Calculated properties

| formula | space group | system | method | remark | average volume per atom [A^3/atom] |
|---|---|---|---|---|---|
| B3AlN3As | Cm | - | N12 | - | 8 |
| RbOsF6 | R-3m | - | GGA-PBEsol | - | 17 |
| Mg2W3O8 | P63mc | - | HISS | doubtful: the cells may differ in a second way, such as a distortion that only some of them made, so their differences needn't come from the stated change | 11 |
| CdAc2O4 | I4/mmm | - | r²SCAN | - | 17 |
| Ba2Nb2O7 | C2/m | -3% [010] uniaxial strain | mBEEF | - | 20 |
| Rb2LaBiTe4 | P2/m | - | PET-OMAD-S (machine-learned potential) | - | 39 |
| Cu3AgIn | Cm | P = 5 GPa | GGA-PBEsol | - | 14 |
| AlGa3N4 | I-42m | - | PET-OMAD-S (machine-learned potential) | - | 11 |